Calculated properties

reaction Ru(PhEt)(chd)* → Ru(cyclo[C(CHCH3)CHCHCHCHCH])(chd)* + H* on Ru(0001) precovered with 10.1 H per nm², 1.59 nm² cell, PhEt: ethylbenzene, chd: 1,3-cyclohexadiene by harmonic transition-state theory on rev-vdW-DF2 (remark: this method missed its lab check on clean surfaces' barriers; the search may have missed a lower arrangement of the layer; any barrier to entering the layer is left out; may be too fast, as any rise to the separated fragments isn't counted) => log10 of the reaction probability per collision from the gas (300 °C, if the layer doesn't block it) 0.0
alpha-aluminium oxide (R-3c), O self-interstitial, net spin 0 μB at charge 0 and 1 μB at charge -1 by r²SCAN (remark: one charge is never the lowest (negative U); this method missed its lab check) => transition level above valence band (0/-1) 3.69 eV, transition level below conduction band (0/-1) 3.46 eV
tetragonal (P42/nmc) ZrO2 with uncompensated O vacancies on 6.25% of the O sites, stress-free, Zr32O60 cell by HSE (remark: the same calculation in r2SCAN+rVV10 missed its lab check) => mean static permittivity (at fixed strain) 45.0, lowest principal static permittivity (at fixed strain) 19.0, middle principal static permittivity (at fixed strain) 57.9, highest principal static permittivity (at fixed strain) 57.9
a-SiO2 slab with 4.1 surface OH per nm², reaction O-[C4H12NSi]* + Hf(MeCp)2Me(OMe) → O-Hf(MeCp)2(OMe)* + [C4H12NSi]Me (Hf(MeCp)2Me(OMe) = methoxo(methyl)bis(methylcyclopentadienyl)hafnium) at a full inhibitor layer of bis(dimethylamino)dimethylsilane (bound by SiMe2(NMe2)2 + H* → SiC4H12N* + C2H7N; 2.1 per nm²), less one molecule per cell,, 1.45 nm² cell by ωB97M-V//r2SCAN+rVV10 (remark: not checked against measurements; one patch of a glass that a learned potential made; the reference layer relaxed to a lower form; the slab has a lower form) => reaction energy (from the separated reactants to the adsorbed products) -0.26 eV, reaction energy (from the separated reactants to the separated products) -0.37 eV
Al2O3 on Si(001), model's 88 Si atoms bonded to four Si in the Si in a stack by PBEsol on HSE06 geometries (remark: atoms' shifts narrowly missed their lab check; one small model of the interface; the frozen core made Si's shifts 12% too large in test molecules) => mean initial-state Si 2p binding-energy shift (relative to the mean line inside the Si) -0.04 eV, lowest initial-state Si 2p binding-energy shift (relative to the mean line inside the Si) -0.61 eV, highest initial-state Si 2p binding-energy shift (relative to the mean line inside the Si) 0.24 eV
W (Im-3m), C trapped at a vacancy, C next to 5 W, including the vacancy's formation, C taken from diamond by r2SCAN+rVV10 on rescaled r2SCAN geometries (remark: not checked against measurements) => solution energy (without zero-point energy) 3.59 eV
LuRuB2 (Pnma), r2SCAN structure, axes b < a < c by r2SCAN+SOC => mean Fermi velocity 1.89 ×10⁵ m/s
monoclinic (P21/c) HfO2 with Pr on 12.5% of the cation sites and compensating vacancies on 3.12% of the O sites, stress-free, one quasi-random Hf28Pr4O62 cell by r²SCAN (remark: not checked against measurements) => shortest edge of the pseudocubic cell 5.186 Å, middle edge of the pseudocubic cell 5.232 Å, longest edge of the pseudocubic cell 5.344 Å
surface step NbCl5* + SiCl3* → NbCl4* + SiCl4* on the silicon-terminated (10-12) face of NbSi2 by optB88-vdW//rev-vdW-DF2 (remark: this method puts whole depositions too far uphill) => reaction energy (each species adsorbed separately) 0.46 eV
*RhH(PF3)3 → *Rh(PF3)3 + *H over Rh(111) by harmonic transition-state theory on RPBE//rev-vdW-DF2 => log10 of the forward rate constant in s⁻¹ (200 °C) 12.9, log10 of the forward rate constant in s⁻¹ (300 °C) 12.9, log10 of the forward rate constant in s⁻¹ (400 °C) 12.9
gaseous PbH⁺, singlet, cation of: lead monohydride by ωB97X-D3(BJ) => zero-point energy 0.111 eV, harmonic wavenumber 1795 cm-1
SiH3⁻ + PH2 fragmentation channel in DEA to gaseous PH2(SiH3) by CCSD(T)//ωB97X-D3(BJ) (remark: not checked against measurements) => thermochemical threshold energy at 0 K 1.61 eV
β-Si3N4 (P63/m), interstitial Fe, net spin 3 μB at charge -1 and 2 μB at charge -2, in a metastable form at charge -1 by r²SCAN => mass-weighted displacement ΔQ between the charge states (-1/-2) 2.68 amu^½ Å, largest displacement of an atom between the charge states (-1/-2) 0.45 Å
reaction SiH3CH2CHCH2* → CH2CHCH2* + SiH3* on Ni-terminated δ-Ni2Si(100) (axes b < a < c) by optB88-vdW//rev-vdW-DF2 (remark: the same calculation in rev-vdW-DF2 missed its lab check; the barrier may be too low, as DFT didn't follow the whole path; it probably has a faster way to split) => activation barrier from the adsorbed reactant 1.29 eV, energy of the transition state relative to the gas-phase reactant -1.32 eV
reaction Ti(CH3CH(CH3)O)3* → Ti(CH3CH(CH3)O)2* + CH3CH(CH3)O* on Si-terminated C49-TiSi2(021) (axes a < c < b) by harmonic transition-state theory on RPBE//rev-vdW-DF2 => log10 of the forward rate constant in s⁻¹ (200 °C) 9.5, log10 of the forward rate constant in s⁻¹ (300 °C) 10.0, log10 of the forward rate constant in s⁻¹ (400 °C) 10.4
aqueous conversion of [Ba(C3H2O4)(H2O)6] (distorted dodecahedral, singlet, ligand bound by 2 carboxyl O) to [Ba(C3H2O4)(H2O)7] (square antiprismatic, singlet, ligand bound by 1 carboxyl O), balanced by liquid water; ligand, in any protonation state: malonate by PBE0-D3(BJ)/SMD//B3LYP-D4 with no outer waters (remark: not checked against measurements) => standard Gibbs energy change at 25 °C 5.0 kJ/mol
O atom loss from gaseous SbO(OH) to form Sb(OH) by CCSD(T)//ωB97X-D3(BJ) (remark: not checked against measurements) => bond dissociation energy at 0 K 4.87 eV
amorphous phase of InGaZnO4 (270 K/ps quench), 96 O atoms, defect-free, quenched sample 4 by LAK on r2SCAN geometries (remark: such values missed their lab check; a learned potential made the glass) => mean size of the quadrupole coupling C_Q of ¹⁷O (over all) 3.28 MHz, mean size of the quadrupole coupling C_Q of ¹⁷O (over the 40 bonded to 3 metals) 4.50 MHz, mean size of the quadrupole coupling C_Q of ¹⁷O (over the 55 bonded to 4 metals) 2.42 MHz
amorphous Ga2O3, O atom (bonded to 3 Ga; 2.43 Å from the defect) at an O vacancy holding one H (charge +1; as H on metal; the missing O was bonded to 4 Ga; nearest metals Ga at 1.8 Å, Ga at 2.1 Å, Ga at 2.2 Å, Ga at 2.3 Å and Ga at 3.4 Å) by r²SCAN (remark: not checked against measurements; a learned potential made the glass; without the cell's charged background, about 0.2 eV higher per unit of positive charge; with the core hole its sign may differ) => initial-state O 1s binding-energy shift (relative to its element's mean in the defect-free film) 0.59 eV, initial-state O 1s binding-energy shift (relative to the same atom without the defect) 0.59 eV
silicon, defect pair of O in an interstitial position and H in an interstitial position, charge +1, Cs symmetry, local vibrational mode: the 4th highest of 4 by r²SCAN => isotope shift of the harmonic wavenumber (¹⁸O in place of ¹⁶O at the defect's O) -7.8 cm-1
gas-phase formation of SiF3N(CH3)2 and SiH3F from SiF4 and SiH3N(CH3)2 via ligand exchange by ωB97M-V//ωB97X-D3(BJ) => Eckart tunneling factor at the highest transition state (100 °C) 1, Eckart tunneling factor at the highest transition state (200 °C) 1, Eckart tunneling factor at the highest transition state (300 °C) 1, Eckart tunneling factor at the highest transition state (400 °C) 1
CuAu-ordered Ga0.5Al0.5As, W substitutional on Ga, an ordered alloy, in the growth that favours it most, with chemical potentials relative to the elements of 0 eV for W and -0.75 eV for Ga by r2SCAN with HSE06 band edges (remark: the defect may not keep this charge in a larger cell; not checked against measurements) => formation energy with Fermi level at valence band top (charge -2) 7.07 eV
aqueous conversion of [YF3(OH)(H2O)2]⁻ (distorted octahedral, singlet) to [YF3(OH)(H2O)]⁻ (trigonal bipyramidal, singlet), balanced by liquid water by r2SCAN-D4/SMD//B3LYP-D4 with no outer waters (remark: not checked against measurements) => standard Gibbs energy change at 25 °C 6.7 kJ/mol
gaseous HfOI2, name: diiodooxohafnium by PBE0-D3(BJ)//ωB97X-D3(BJ) (remark: not checked against measurements) => vertical ionization energy 9.60 eV, adiabatic ionization energy 9.22 eV, adiabatic electron affinity 2.31 eV
Si32P4O74 supercell representing PSG with Si/P = 8, reaction P-O + NH3 → P-NH2 + H-O of one molecule with one P-O bond, at one 1.57 Å bond picked as typical, with the attacked P bonded to 4 O, and the leaving O to 1 P and 1 Si at an angle of 134° to the bond by r2SCAN on r2SCAN+rVV10 geometries (remark: the same calculation in r2SCAN+rVV10 missed its lab check on reaction energies; the glass is a bond-switching model; other bonds change too) => reaction energy (from the free gas and the empty glass, negative if favourable) 0.47 eV
adsorbed Zn(C2H5)2 on Mo(110) by optB88-vdW//rev-vdW-DF2 (remark: the same calculation in rev-vdW-DF2 missed its lab check; some starts fell apart, so it may be short-lived) => adsorption energy (negative if bound) -1.71 eV, formation energy (against Zn(s), CH4(g) and H2(g)) 2.00 eV
wurtzite AlN with In on 8.33% of the cation sites, (0001) film at -1% biaxial strain, one quasi-random Al44In4N48 cell by r2SCAN+rVV10 => mean Bader charge of Al 2.50 e, mean Bader charge of In 1.55 e, mean Bader charge of N -2.42 e
the gas-phase dissociative ionization e⁻ + SeOCl → SeCl + O⁺ + 2 e⁻ by r2SCAN-D4//ωB97X-D3(BJ) (remark: not checked against measurements) => thermochemical threshold energy at 0 K 17.90 eV
Si-substituted wurtzite AlN (cation-site fraction 6.25%) with compensating cation vacancies (cation-site fraction 2.08%), (0001) film at -1% biaxial strain, one quasi-random Al44Si3N48 cell by r2SCAN+rVV10 (remark: not checked against measurements) => static permittivity perpendicular to c (at fixed strain) 7.77, static permittivity along c (at fixed strain) 9.13
N vacancy near the interface of SiO2 deposited on the polar faces of GaN, 5.9 Å into the GaN from interface 2, the N face, (000-1), of GaN against SiO2, at a site bonded to 4 Ga by HSE (remark: one site in one model; this method missed its lab check) => vertical level above valence band of GaN (charge 0 to -1) 3.80 eV, relaxation energy after the vertical transition (charge 0 to -1) 0.70 eV, vertical level above valence band of GaN (charge -1 to 0) 2.33 eV, relaxation energy after the vertical transition (charge -1 to 0) 0.78 eV, mass-weighted displacement ΔQ between the charge states (0/-1) 3.1 amu^½ Å
an N vacancy near the interface of Si4O5N2 on Si(001), 0.1 Å into the amorphous Si4O5N2 from interface 2, at a site bonded to 3 Si, Fermi level at the VBM of Si, against N2 molecules by HISS (remark: one site in one model; the defect moves or rebonds away from this site; not checked against measurements) => formation energy (charge +1) 2.24 eV, formation energy (charge 0) 3.59 eV
amorphous TiO2 with 4.1 OH per nm², tetrakis(dimethylamido)hafnium adsorbed on a full inhibitor layer of (dimethylamino)trimethylsilane (bound by SiMe3(NMe2) + H* → SiC3H9* + C2H7N; 3.4 per nm²), 1.46 nm² cell, gas at 10 Pa by transition-state theory on optB88-vdW//r2SCAN+rVV10 (remark: not checked against measurements; one patch of a glass that a learned potential made; with estimated vibrations) => log10 of the equilibrium fractional coverage by the intact molecule, ignoring reactions (250 °C) -7.6